hexagonal lanthanum(III) oxide (space group P-3m1), Li(La) center | DD-RSH-CAM (remark: this charge state isn't settled) | nearest-neighbour Li–O distance, charge state -2 2.04 Å | Li off-site displacement, q = -2 0.76 Å
tausonite (strontium titanium oxide), Li(Ti) center | r2SCAN (remark: this charge state isn't settled) | nearest-neighbour Li–O distance, charge state +1 1.82 Å | Li off-site displacement, q = +1 0.34 Å | nearest-neighbour Li–O distance, charge state 0 1.84 Å | Li off-site displacement, q = 0 0.34 Å | nearest-neighbour Li–O distance, charge state -3 2.05 Å | Li off-site displacement, q = -3 0.00 Å